Calculated properties

Formula, Space group, Case, Theory, Remark, Result, measured
Cu2InGaSe3S, Cm, -, r2SCAN, doubtful: the gap is so narrow that the bands may be inverted, m_h* (harmonic average over directions) 0.172 mₑ, -
Al2SSe2, Cc, -1% biaxial strain in the (010) plane, PBEsol, -, static dielectric constant 9.7, -
Pt5Rh, C2/m, -, optB88-vdW, -, density of states N(E) averaged over approximately E_F ± 0.2 eV 1.943 states/eV per atom, -
Hf4RhIn, P4/mmm, "+2.4% biaxial strain in the (001) plane, other dimensions held", TASK, -, density of states N(E) averaged over approximately E_F ± 0.2 eV 0.527 states/eV per atom, -
rock-salt MgSe, Fm-3m, "biaxial ε_∥ = +1.5%, (110) plane", LDA, -, calculated lowest direct bandgap 2.367 eV, "unstrained MgSe (zinc blende, F-43m): band gap 4.05 eV (300 K)"
Ga3ScSe4Te2, C2, -, HSE06, doubtful: it includes the strain energy of another functional's geometry, formation energy per atom -0.62 eV atom⁻¹, -
GaAl4N5, Immm, -, r2SCAN, -, volume 8.5 A^3/atom, -
AlSc3O6, R-3, -, MACE-MPA-0 (machine-learned potential), -, volume 11.3 A^3/atom, -
Sn4S5, I4/m, -, r2SCAN, -, density of states N(E) averaged over approximately E_F ± 0.2 eV 0.392 states/eV per atom, -
Cs4H4TeS3, Cm, -, HSE06, -, mass density 3.441 g/cm^3; mean nearest-neighbor separation 2.058 Å; lattice parameter a 15.40 Å; lattice parameter b 5.622 Å; unit-cell edge length c 10.39 Å; conventional unit-cell parameter β 125.4 °, -
A15 V3Si, Pm-3n, "-3% [110] uniaxial strain, lateral dimensions fixed", PBEsol, without LO-TO splitting, highest optical phonon frequency at Γ 388 cm-1, -
Ni2YbSi2, I4/mmm, -, HSE06, -, volume 15.0 A^3/atom, -